formula & space group & case & theory & remark & result \\
\hline
Ni2 Si1 & Pnma, no. 62 & S interstitial (S$_\text{i}$), other low-energy S site, coordination shell 5 Ni + 2 Si, distance to nearest ideal Si position 1.54 Å & r2SCAN & - & Bader charge of S -1.08 e; Bader volume of S 13.3 Å³ \\
(111) face of bare nickel & - & ordered monolayer of the phosphonic acid C11H23O3P (R-PO(OH)2 → RPO3H* + ½ H2, R = undec-10-enyl), molecules packed at 4.81 per nm², 1 to a cell & BEEF-vdW on rev-vdW-DF2 geometries & not checked against measurements & reaction energy per molecule (from the uncoated surface and the gas, negative if favourable) -1.77 eV; work function of the uncoated surface 5.28 eV \\
Os2Al3 & I4/mmm & free-standing 0.63 nm diameter [100] nanowire, 7 atoms per repeat, as Al4Os3 & RPBE on rescaled r2SCAN geometries & not checked against measurements & excess energy over the bulk crystal (0 K, surplus atoms referred to Os metal) 1.423 eV/atom; excess energy per nominal surface area (0 K, surplus atoms referred to Os metal) 2.55 J/m² \\
reaction Hf(CH3OH)(MeCp)2N* → Hf(MeCp)2N* + CH3OH* on Hf/N-terminated HfN(100) & - & - & r2SCAN+rVV10//rev-vdW-DF2 & this method puts whole depositions too far uphill; an adsorbate's ring lies on the surface, and has nearly left its metal & reaction energy (each species adsorbed separately) -0.54 eV \\